Nb2AsP in Pc, +3% biaxial strain in the (001) plane by MACE-MPA-0 (machine-learned potential) -> energy relative to the unstrained structure 29.89 meV/atom, mean in-plane normal stress in the tension-positive convention 9.130 GPa
Li3Cd in Fm-3m by PET-OMat-S (machine-learned potential) -> B_0 22 GPa